{"compound": "Tb2Cs3Br9(0001)", "space_group": "R-3c", "method": "r2SCAN+rVV10", "surface energy [J/m²]": 0.24}